crystal, space group, functional, ΔEf [eV atom⁻¹]
Hf2ZrTiN4, "Cmmm, No. 65", PBEsol, -1.95